Formula, System, Functional, Remark, Isotropic ¹⁴N hyperfine coupling a [MHz], Axial ¹⁴N hyperfine coupling b (A∥ = a + 2b) [MHz], Net spin on the atom (in its Voronoi cell) [electrons], Net s spin on the atom (in its PAW sphere) [electrons], Net p spin on the atom (in its PAW sphere) [electrons]
Al1 N1, "C_N–O_N pair, charge -1, spin 1/2, about Cs symmetry, nucleus: N with 4 Al at 1.87 to 1.90 Å, 1.9 Å from the atom with the most spin, mean of 2 alike", HSE06, this charge is never the stable one, 30.0, 1.92, 0.052, 0.010, 0.023